DFT results

We ran r²SCAN on the (100) surface of SrCu2S2 (space group Pnma) (ending in half a plane of Sr over S) and found that its surface energy γ is 0.81 J/m². We ran r²SCAN on a (11-21) slab of BaAu5 (space group P6/mmm) (terminated by half a plane of Au over BaAu4) and found that its surface energy γ is 0.70 J/m².